{"formula": "MnSi₅Th₃", "sg": "P6̄2c", "xc": "r2SCAN", "shear modulus [GPa]": 49, "Young's modulus [GPa]": 129}
{"formula": "BiClHfS₃", "sg": "Pnma", "xc": "r2SCAN+rVV10", "formation energy [eV per atom]": -1.26}
{"formula": "Au₂IrNb₂Ru", "sg": "P2/m", "xc": "PBEsol", "volume [Å³ per atom]": 16.0}
{"formula": "GePt₂Sm(101)", "sg": "Pnma", "xc": "LDA", "surface energy [J/m²]": 1.39}
{"formula": "MgO₂Zn", "sg": "Pmc2₁", "case": "Li replacing Mg (Li_Mg)", "xc": "the study of a defect (r2SCAN, along one configuration coordinate)", "defect's Huang-Rhys factor": 15.3, "room-temperature width of the acceptor's emission band [eV]": 0.56}
{"formula": "OY₃", "sg": "P6₃22", "xc": "r2SCAN", "net magnetic moment [μB per atom]": 0.00}
{"formula": "Ni5AlSe", "sg": "P4/mmm", "xc": "r2SCAN", "density [g/cm³]": 7.87, "cohesive energy [eV/atom]": 4.48, "states at Fermi level [per eV per atom]": 0.633}
{"formula": "Ba6Ti4O13(O2)", "sg": "P4/nmm", "xc": "r2SCAN+U+rVV10", "shear modulus [GPa]": 63, "Young's modulus [GPa]": 160}
{"formula": "C₂OZr₄", "sg": "C2/m", "xc": "r2SCAN", "density [g/cm³]": 6.61, "energy above competing phases [meV/atom]": 55, "cohesive energy [eV/atom]": 7.26, "states at Fermi level [per eV per atom]": 0.35}
{"formula": "SrZn2Ga2N4", "sg": "P4/m", "xc": "r2SCAN", "net magnetic moment [μB per atom]": 0.00}
{"formula": "Na₁₂Nb₄O₁₇(401̄)", "sg": "P1", "xc": "r2SCAN", "remark": "may be polar", "surface energy [J/m²]": 0.80}
{"formula": "Zr2Ni3Ga", "sg": "P63/mmc", "xc": "RPBE", "remark": "−1.82 eV on another face", "adsorption energy of N by RPBE [eV]": -1.12}
{"formula": "Al₄Ni₃O₉", "sg": "Cm", "xc": "r2SCAN", "shear modulus [GPa]": 105, "Young's modulus [GPa]": 269}
{"formula": "Hg₇Mg₈RhTe₁₆", "sg": "R3m", "xc": "r2SCAN+rVV10", "shear modulus [GPa]": 13, "Young's modulus [GPa]": 36}
{"formula": "Ti2TaC3", "sg": "P-3m1", "xc": "r2SCAN", "net magnetic moment [μB per atom]": 0.00}
{"formula": "Cd₂₈Li₃Se₃₂V", "sg": "R3m", "xc": "HSE06", "calculated band gap [eV]": 1.35}
{"formula": "CaF₄Mn", "sg": "P4/mmm", "xc": "r2SCAN+U", "net magnetic moment [μB per atom]": 0.00}
{"formula": "IrO₄V", "sg": "P2₁", "xc": "r2SCAN+U", "bulk modulus [GPa]": 244}
{"formula": "B₂N₄PbSr₅", "sg": "I4/mmm", "xc": "r2SCAN+rVV10", "formation energy [eV per atom]": -1.13}
{"formula": "Ag₃S₄Sb", "sg": "Pmn2₁", "xc": "HSE06", "formation energy [eV per atom]": -0.20}
{"formula": "Hf12N13", "sg": "P-1", "case": "(10-3) surface", "xc": "r2SCAN", "work function [eV]": 2.12}
{"formula": "Ti3Re2AuHg", "sg": "I4mm", "xc": "r2SCAN", "density [g/cm³]": 13.34, "energy above competing phases [meV/atom]": 24, "cohesive energy [eV/atom]": 5.12, "states at Fermi level [per eV per atom]": 0.36}
{"formula": "Ag3Ga3W2O12", "sg": "Ia-3d", "xc": "r2SCAN", "calculated band gap [eV]": 1.75}
{"formula": "LaNiO3", "sg": "Pnma", "xc": "r2SCAN", "net magnetic moment [μB per atom]": 0.20}
{"formula": "BeCaI₄", "sg": "P2₁/c", "xc": "r2SCAN+rVV10", "net magnetic moment [μB per atom]": 0.00}
{"formula": "AsInTe₃", "sg": "P2₁/m", "xc": "r2SCAN+rVV10", "density [g/cm³]": 6.32, "energy above competing phases [meV/atom]": 25, "cohesive energy [eV/atom]": 2.84, "states at Fermi level [per eV per atom]": 0.02}
{"formula": "Ca₃CdO₈(111)", "sg": "P2", "xc": "r2SCAN", "surface energy [J/m²]": 0.71}
{"formula": "Li₄OSr(110)", "sg": "P4/nmm", "xc": "PET-MAD, on structures that it relaxed and DFT didn't", "remark": "on (110), N next to Sr, H to O", "energy of NH3's fragments side by side by a learned potential, which relaxed the structures [eV]": -0.08}
{"formula": "MgTaF7", "sg": "Imma", "xc": "HSE06", "calculated band gap [eV]": 7.23}
{"formula": "La3V2N6", "sg": "I4/mmm", "xc": "r2SCAN", "density [g/cm³]": 6.58, "energy above competing phases [meV/atom]": -141, "cohesive energy [eV/atom]": 6.06, "states at Fermi level [per eV per atom]": 0.25}
{"formula": "CrO₆W(102̄)", "sg": "P1̄", "case": "NSP calculation", "xc": "r2SCAN+U+rVV10", "surface energy [J/m²]": 0.33}
{"formula": "Mo₁₁O₄₈PdTa₁₂", "sg": "Fmmm", "xc": "r2SCAN+U", "formation energy [eV per atom]": -2.64}